Calculated properties

formula  symmetry  system  functional  result
Sr2IrRh3  R-3m  -  MS-B86bl  D(E) averaged from about 0.4 eV below to about 0.4 eV above E_F 1.071 states/eV per atom
CaLaPdCu  F-43m  neutral copper antisite on the palladium site, supercell of 32 atoms  HSE  D(E) averaged from about 0.4 eV below to about 0.4 eV above E_F 0.532 states/eV per atom
Hf3TiN4  P4/mmm  -  r2SCAN+SOC  D(E) averaged from about 0.4 eV below to about 0.4 eV above E_F 0.354 states/eV per atom
TaNb2WS8  P-6m2  -  GFN1-xTB (tight binding)  D(E) averaged from about 0.4 eV below to about 0.4 eV above E_F 0.679 states/eV per atom
BaInBi4  F-43m  -  r2SCAN+SOC  D(E) averaged from about 0.4 eV below to about 0.4 eV above E_F 0.436 states/eV per atom
LaYAl2  P4/mmm  Cd substituting for Al, 1 in 16  r2SCAN+SOC  D(E) averaged from about 0.4 eV below to about 0.4 eV above E_F 0.480 states/eV per atom
HfZr3TiN5  I4mm  sulfur substituting for nitrogen (next to 4 Hf and 2 Zr), sublattice concentration 1/25  DFT-LDA  D(E) averaged from about 0.4 eV below to about 0.4 eV above E_F 0.380 states/eV per atom
SrHfPd2  P4/mmm  neutral Hf-on-Pd antisite, 32-atom cell  r²SCAN  D(E) averaged from about 0.4 eV below to about 0.4 eV above E_F 0.673 states/eV per atom
Hf3AlN  Cmcm  Cd substituting for Hf (14-fold site), 1 in 18  GGA-PBEsol  D(E) averaged from about 0.4 eV below to about 0.4 eV above E_F 0.516 states/eV per atom
Hf3Ti7Ga3Sb3  P-62m  neutral vacant antimony site, supercell of 32 atoms  HSE  D(E) averaged from about 0.4 eV below to about 0.4 eV above E_F 0.570 states/eV per atom
Mg3ZrCu8  P3m1  iron substituting for copper (site 1 of 4), sublattice concentration 1/24  r2SCAN+rVV10  D(E) averaged from about 0.4 eV below to about 0.4 eV above E_F 0.433 states/eV per atom; spin polarization near the Fermi level -5.22 %; net magnetic moment of the simulation cell (spin only) 3.096 μ_B; largest single-site spin moment (m_max) 2.964 μ_B
La3SnSb2  Immm  neutral tin antisite on the antimony site, supercell of 30 atoms  GGA-PBEsol  D(E) averaged from about 0.4 eV below to about 0.4 eV above E_F 0.668 states/eV per atom